Computed values

| Formula | Symmetry | Case | Method | Result |
|---|---|---|---|---|
| GaY₄N₃ | P6₃/mmc, No. 194 | - | r²SCAN | modulus of rigidity 84 GPa; modulus of elasticity 206 GPa |
| V₂Zr₂C₃ | C2/m, No. 12 | - | r²SCAN | atomic volume 12 Å³ per atom |
| MnCo₄S₈ | F4̄3m, No. 216 | temperature: 300, mass of: Mn, mass: 300.0 | Boltzmann equation in r2SCAN, with Mn's mass set to 300 | mean fractional linewidth ⟨Γ/ω⟩ at room temperature from the phonon BTE (r2SCAN, one element assigned a different mass) 0.63 %; wave-like tunneling fraction of the lattice thermal conductivity at room temperature from the Boltzmann transport equation in r2SCAN with the mass of one element altered 1.23 %; four-phonon contribution to the total scattering rate of heat-carrying phonons at room temperature with one element's mass modified (BTE, r2SCAN) 3.8 %; κ-weighted median phonon MFP at room temperature with mass substitution on one element (Boltzmann transport, r2SCAN meta-GGA) 116.0 nm |
| GaFeMn | P3m1, No. 156 | double counting: fixed, bands: r2scan, kelvin: 600 | r2SCAN+DMFT at 600 K with a fixed double counting | relative change in ρ at one-tenth of the assumed scattering rate 0.00 %; DMFT power factor in the paramagnetic state at 600 K 0.0 μW/(cm K²); electronic contribution to the thermal conductivity of the paramagnetic phase at 600 K (DMFT) 7.5 W/(m·K) |